{"compound": "Mn2Ir", "space_group": "Cmcm", "method": "DFT-r2SCAN", "energy of formation [eV/atom]": -0.4}
{"compound": "(100)-oriented Mg2VN3 surface", "space_group": "Cmc2_1", "method": "DFT-r2SCAN", "surface energy [J/m2]": 1.4}
{"compound": "Al2Ti7O15", "space_group": "C2/m", "system": "double counting: fixed, bands: r2scan, kelvin: 600", "method": "r²SCAN+DMFT at 600 K with a fixed double counting, paramagnetic, with an assumed rate for phonons", "remark": "with mostly assumed scattering", "paramagnet's resistivity at 600 K by DMFT [μΩ cm]": 289}
{"compound": "(010)-oriented Sc4GeTe3 surface", "space_group": "P2/c", "method": "DFT-r2SCAN", "work function [eV]": 3.4}